{"formula": "silicon (Si)", "case": "Cl(Si), spin-1/2 center with charge 0 and roughly C1 symmetry", "xc": "DD-PBE0 on HSE06 geometries", "remark": "may be spin-contaminated", "total net spin on chlorine atoms [electrons]": 0.05, "total net spin on silicon atoms [electrons]": 0.95}